Simulation summary

DFT-PBEsol run on BaSrTi2O6 (Fm-3m) (remark: doubtful) finished: hole mass (harmonic mean over directions) = 1.126 m_e
PET-OMAD-S (machine-learned potential) run on SiGe (I-4m2), C substituting for Ge (next to 2 Ge and 2 Si), under -0.8% of biaxial strain in the (001) plane, 1 in 15 finished: substitution energy = 1.3 eV